First-principles data

A v_Ti× center in Ti2V11 [R-3m] (52-atom host supercell) was studied in DFT-PBEsol, where its electronic density of states near the Fermi level (within about 0.4 eV) equals 1.312 states/eV per atom.
A Nb_Zr center in ZrIrPtZn [I-4m2] (1 of 8 replaced) was studied in DFT-HSE06, where its electronic density of states near the Fermi level (within about 0.4 eV) equals 0.255 states/eV per atom.